DFT results

compound; symmetry; case; functional; remark; result
bare α-quartz SiO2(0001), closed by siloxane bridges; -; Al atom (bonded to 3 Cl, and to O of the surface) of intact adsorbed AlCl3, coverage 0.70 × 10¹⁴ cm⁻²; r²SCAN ΔSCF on r²SCAN+rVV10 geometries; not checked against measurements; "Al 2p3/2 CLS relative to Al coordinated to 3 Cl in an isolated AlCl3 molecule -1.81 eV; Al 2p3/2 CLS in the initial-state approximation, relative to Al bonded to 3 Cl in an isolated AlCl3 molecule -1.01 eV; final-state contribution to the Al 2p3/2 core-level shift relative to Al bonded to 3 Cl in gas-phase AlCl3 -0.80 eV"
GaN(0001) with F at three quarters of a monolayer relative to top Ga, after HF adsorption of 5.7 per nm²; -; reaction HF(g) → HF(surface, split or whole), surface area of 1.05 nm² per cell; HSE06//r²SCAN+rVV10; "not checked against measurements; a rebuilt layer, which a real surface needn't reach; the polar slab has an unscreened field"; "mean differential reaction energy over the range from zero to this coverage -1.17 eV; incremental reaction energy, averaged from 3.8 per nm² up to this coverage -0.88 eV"
amorphous indium gallium oxide with an atomic In:Ga ratio of 1:5; -; "O atom (bonded to 3 Ga; 3.69 Å from the defect) at an O vacancy (charge +2; the missing O was bonded to 3 Ga; nearest metals Ga at 1.9 Å, Ga at 1.9 Å, Ga at 2.0 Å, Ga at 3.5 Å and Ga at 3.6 Å)"; LAK on r²SCAN geometries; "such values missed their lab check; a learned potential made the glass"; ¹⁷O quadrupole coupling C_Q (eQV_zz/h) 4.51 MHz
O vacancy in the near-interface region of SiO2 on polar-face Al0.25Ga0.75N; -; 3.0 Å into the amorphous SiO2 from interface 1, the metal face, (0001), of Al0.25Ga0.75N against SiO2, total charge 0, reaction: Si-Si + a free H atom → Si• + H-Si, or a bridge of H; r²SCAN+rVV10; "one path at one site in one model; not checked against measurements"; "initial-state energy vs. neutral site plus a gas-phase H atom -0.15 eV; TS energy vs. the neutral site alone plus a free H atom 0.02 eV; final-state energy referenced to the neutral site and a free hydrogen atom -0.81 eV"
O_i near the interfaces of Hf0.5Zr0.5O2 with a SiO2 interlayer on Si(001); -; 1.5 Å into the amorphous SiO2 from interface 3, the second interface of SiO2 with Hf0.5Zr0.5O2, bonded to 1 O + 1 Si at charge 0, bonded to 2 Si at charge -2; HSE06 hybrid DFT; "one site in one model; shallow levels aren't counted"; thermodynamically stable charge state across the entire band gap of Si -2 e
tetragonal NbAl3; I4/mmm; Ga impurity, element-rich limits at μ_i = μ_i(pure element) or where a vacancy formation energy reaches zero, other compounds neglected; r2SCAN meta-GGA; this method missed its lab check; "equilibrium activation energy Q for diffusion via Al vacancies in the Nb-rich limit, measured from its lowest-energy site 2.90 eV; equilibrium E_a for Al-vacancy-assisted diffusion from the ground-state site, Al-rich 3.54 eV"
alpha-Al2O3; R-3c; Ga on Al's site next to La on Al's site, charge +1, spin 1/2, about C1 symmetry, nucleus: Al with 6 O at 1.83 to 1.95 Å, 1.92 Å from the atom with the most spin; HSE06 hybrid DFT; -; "quadrupole coupling constant C_Q(²⁷Al) 3.21 MHz; asymmetry of the EFG tensor 0.81; spin density integrated over the atom's Voronoi cell 0.001 electrons; integrated s spin density inside the atomic PAW sphere -0.001 electrons; integrated d spin density inside the atomic PAW sphere 0.002 electrons"
I/CoSi2(111) (adatom, Si-terminated surface, preadsorbed CH2CHCH2 at 6.3 nm⁻²); -; in-plane cell area 1.12 nm²; optB88-vdW//rev-vdW-DF2; "the same calculation in rev-vdW-DF2 missed its lab check on clean surfaces; the surface itself rearranges; the layer rearranges into a higher form than its reference, and a lower one may exist; the search may have missed a lower arrangement of the layer"; "adsorption energy ΔE_ads (exothermic negative) -1.80 eV; ΔE_ads relative to the clean surface (positive = weaker adsorption) 0.66 eV"
wet-etch step in which aqueous OH⁻ breaks the Ta-O bond of the Ta2O5 cluster model TaO(OH)2-OTaO(OH)2; -; hydrolysis reaction, 6 additional explicit waters, etchant concentration 1 mol/L; r²SCAN-D4/SMD//B3LYP-D4; "this method missed its lab check; the change with temperature is unreliable; the metal has fewer neighbors than in many solids, so may react far more easily than its film; the metal may hold too few waters; ωB97M-V's barriers on metals are below measured ones; forms with a further bridge, which can be much lower, were left out"; log10 of the Eyring rate constant per bond (s⁻¹) at 80 °C and 1 M etchant 4.0
(100) germanium substrate, originally bare with buckled dimers in a p(2×2) pattern, that has taken up 6.3 × 10¹⁴ F atoms cm⁻²; -; recoil ejection of F from the surface, outward normal impulse on an outermost fluorine atom bound to 1 surface germanium atom, 1.28 nm² simulation cell at 0 K; PBEsol on r²SCAN geometries; the same calculation in r2SCAN missed its lab check on differences between elements' cohesive energies; rigid dissociation energy for loss of neutral F (no atoms relaxed) 5.03 eV
AlP:Te (F-43m, N_Te = 3.8×10²⁰ cm⁻³, 1.56% of P sites); -; periodically repeated neutral dopants, lattice constants fixed at the undoped r2SCAN values, no SOC; LAK on r²SCAN geometries; not checked against measurements; "doping-induced valence band edge shift (aligned at the host cores) -0.019 eV; VBM spectral weight 99 %; Te character at the top of the valence band 1.4 %; energy shift of the bottom of the conduction band on doping, with the cores of the host atoms lined up -0.035 eV; retained spectral weight at the conduction band minimum (CBM) 99 %; CBM weight on Te 1.5 %"
amorphous indium zinc oxide with an atomic In:Zn ratio of 1:1; -; "O atom (bonded to 4 Zn; 3.01 Å from the defect) at interstitial H (charge -1; as H on metal; nearest metals Zn at 1.7 Å, Zn at 1.8 Å, Zn at 2.8 Å, Zn at 3.1 Å and In at 3.5 Å)"; r2SCAN meta-GGA; "not checked against measurements; a learned potential made the glass; usually not the lowest form at this charge; without the cell's charged background, about 0.2 eV higher per unit of positive charge; with the core hole its sign may differ"; "ΔE_B(O 1s, initial state) with respect to the pristine-film O average 0.27 eV; change in the atom's initial-state O 1s binding energy on introducing the defect -0.14 eV"
amorphous In-Ga-Zn-O (In:Ga:Zn = 1:4:1); -; "In atom (bonded to 6 O; 3.24 Å from the defect) at interstitial H (charge -1; as H on metal; nearest metals Ga at 1.6 Å, Ga at 1.8 Å, Zn at 2.8 Å, Ga at 3.1 Å and In at 3.2 Å)"; r2SCAN meta-GGA; "not checked against measurements; a learned potential made the glass; usually not the lowest form at this charge; without the cell's charged background, about 0.2 eV higher per unit of positive charge; with the core hole its sign may differ"; "ΔE_B(In 1s, initial state) with respect to the pristine-film In average 0.22 eV; change in the atom's initial-state In 1s binding energy on introducing the defect -0.21 eV"
surface reaction CH3CO_ads → CH3_ads + CO_ads on Rh(111) with an O precoverage of 11.9 × 10¹⁴ atoms/cm²; -; in-plane cell area 1.01 nm²; harmonic transition-state theory on optB88-vdW//rev-vdW-DF2; the same calculation in rev-vdW-DF2 missed its lab check on clean surfaces' barriers; "log10 of the forward rate coefficient in s⁻¹ at 200 °C -1.0; log10 of the forward rate coefficient in s⁻¹ at 300 °C 1.4; log10 of the forward rate coefficient in s⁻¹ at 400 °C 3.1; log10 of the reverse rate coefficient in s⁻¹ per surface site at 300 °C, for unit coverages of the reacting species -2.6"
HfZrO4; Pc; Sc_Hf-H_i associate, polar orthorhombic phase, Hf and Zr in alternate (001) planes, charge -1, spin 1/2, about C1 symmetry, nucleus: Zr with 7 O at 2.04 to 2.29 Å, 3.55 Å from the atom with the most spin; DD-PBE0 on HSE06 geometries; "hardly checked against measurements for such a metal; this charge is never the stable one; the orbital term is left out, and may be large; the isotropic part lacks core polarization"; axial hyperfine parameter b of ⁹¹Zr (defined by A∥ = a + 2b) -0.63 MHz
N adatom on Cp-covered Ru(0001) (1.9 Cp nm⁻²); -; in-plane cell area 1.59 nm²; rev-vdW-DF2; "this method missed its lab check on clean surfaces; the clean surface's cell may differ in width"; ΔE_ads relative to the clean surface (positive = weaker adsorption) 0.03 eV
bare Si(100), with buckled dimers (p(2×2)); -; "band of the Hf-N stretch of N bonded to two C and Hf (mixed with the rock of CH3 bonded to C; 2 modes per cell) at the reacting site after the step Hf(NEtMe)4 → Hf(NEtMe)3* + NEtMe*, 1.2 nm² cell"; r²SCAN+rVV10; "not checked against measurements; the product may have lower forms"; IR intensity per cell with the field normal to the surface 5.4 km/mol
ZnO; -; N_i defect, net charge 0, electron spin 1/2, roughly Cs local symmetry; DD-PBE0 on HSE06 geometries; -; "total nitrogen spin population 0.74 electrons; total oxygen spin population 0.21 electrons; total zinc spin population 0.04 electrons"
amorphous In-Ga-Zn-O (In:Ga:Zn = 3:2:1); -; "O atom (bonded to 2 In and 1 Ga; 3.17 Å from the defect) at interstitial H (charge +1; as a hydroxyl; nearest metals Ga at 2.2 Å, Ga at 2.4 Å, Zn at 2.5 Å, In at 3.0 Å and In at 3.0 Å)"; r2SCAN meta-GGA; "such values missed their lab check; a learned potential made the glass"; "¹⁷O quadrupole coupling C_Q (eQV_zz/h) 3.82 MHz; asymmetry η_Q of the quadrupole coupling tensor 0.37"
amorphous In-Ga-Zn-O (In:Ga:Zn = 1:3:6); -; "O atom (bonded to 1 Ga and 2 Zn; 3.36 Å from the defect) at an O vacancy holding one H (charge +1; as H on metal; the missing O was bonded to 4 Zn; nearest metals Zn at 1.8 Å, Zn at 2.1 Å, Zn at 2.7 Å, Zn at 2.8 Å and Ga at 3.5 Å)"; HSE06 on r²SCAN geometries; "such values missed their lab check; a learned potential made the glass"; ¹⁷O quadrupole coupling C_Q (eQV_zz/h) 5.31 MHz
reaction Ir(EtCp)(cod)* + O* → Ir(cyclo[CCH2CH2CHCHCH2CH2CH])(EtCp)* + OH* on Ir(211) precovered with 7.7 O per nm²; -; 1.82 nm² cell, cod: 1,5-cyclooctadiene; rev-vdW-DF2; this method missed its lab check on clean surfaces' barriers; E_TS − E_IS, with the reactants adsorbed separately as the initial state 1.47 eV
pristine MgO (100) facet; -; Si atom (bonded to H and 3 Cl, and to O of the surface) of intact adsorbed SiHCl3, coverage 0.71 × 10¹⁴ cm⁻²; PBEsol ΔSCF on r²SCAN+rVV10 geometries; "not checked against measurements; a bond of the surface opens"; Si 2p3/2 XPS peak shift on the binding-energy scale (zero at Si bonded to H and 3 Cl in gas-phase SiHCl3) -2.43 eV
(0001) surface of β-Si3N4 terminated by F (6.0 nm⁻²) and NH (6.0 nm⁻²); -; "etch step (*N)2SiF2 + FNO(g) → (*N)SiF3 + *N(NO) (FNO breaking the Si-N back bond; once the site has reacted with 1 HF; the site also has a dative bond to *NH2), simulation cell of 1.50 nm²"; rev-vdW-DF2//r²SCAN+rVV10; "r2SCAN+rVV10 missed its lab check on barriers; a lower path may exist"; "barrier height ΔE‡ above the adsorbed pre-reaction complex 0.64 eV; barrier height relative to the separated reactants 0.36 eV; reverse activation barrier measured from an intermediate state 0.08 eV; overall barrier height (largest energy of any state relative to any preceding state) 0.65 eV"
4H-SiC; P63mc; Mg on Si's site, 4H polytype, charge 0, C3v symmetry, local vibrational mode: the 2nd highest of 3, mostly of atoms other than the defect's Mg, 2-fold degenerate, in a phonon gap; RPBE at r²SCAN's lattice; its lab check passed, but had no case like this; harmonic frequency calculated in the 96-atom host supercell with one k-point 651 1/cm